Compound	Symmetry	Functional	Computed bandgap [eV]	lab value
SbO₂F	C2/c, No. 15	HSE06	3.31	-
NH₄Cl phase III	-	r²SCAN+D4	5.80	-
VO	Pmmn, No. 59	r²SCANh	2.89	-
Mg₂WMo₂O₈	Cmc2₁, No. 36	HSE06	2.78	-
KIrSe₂	R-3m, No. 166	HSE06	1.94	-
BaSrGeO4	Pnma	r²SCAN	4.84	-
Na4BaP2	R-3m	r²SCAN+rVV10	1.43	-
Ti₂BN	Cmcm, No. 63	r²SCAN+rVV10	0.00	-
LiAlH₄	I-4, No. 82	HSE06	6.40	-
LiInSnTe4	I-4	DD-RSH-CAM with spin-orbit coupling	1.53	-
GaSeBr	P2₁/c, No. 14	GW (G₀W₀@r²SCAN)	3.99	-
BiScB2S6	R-3	HSE06	2.13	-
Mg₇TaO₅N₃	P4mm, No. 99	HSE06	1.99	-
SrZn(SCN)₄	C2, No. 5	DD-r²SCANH with spin-orbit coupling	6.06	-
CsAg₃S₂	P-3m1, No. 164	DD-r²SCANH with spin-orbit coupling	3.50	-
Pa₂CS₃	Pccm, No. 49	r²SCAN+rVV10	0.00	-
post-perovskite CaSnO₃	-	HSE06	4.33	CaSnO3 (orthorhombic perovskite, Pnma): band gap = 4.4 eV
Tl2UO4	P-3m1	HSE06	2.98	-
RbKCl2	Fm-3m	HSE06	6.48	-
NaLiZnSe₂	I-4m2, No. 119	r²SCAN	1.99	-
Sc2Re2C3	C2/m	r²SCAN+rVV10	0.00	-
La₂RuI₂	P-3m1, No. 164	r²SCAN+rVV10	0.44	-
Na₆ZrO₅	I4mm, No. 107	DD-r²SCANH with spin-orbit coupling	5.93	-
MgGa₂As₂Se₂S₂	P-3m1, No. 164	optB86b-vdW	0.06	-